When perovskite CdTiO3 (space group Pnma, orthorhombic) is calculated with DFT-r2SCAN (remark: doubtful), the mean electron effective mass is 0.89 m_e.